First-principles data

[DFT-r2SCAN] NaV2O4 (space group C2/c): calculated band gap = 0.18 eV
[DFT-r2SCAN] Zr2Ru (space group P4/mmm): formation energy = -0.46 eV per atom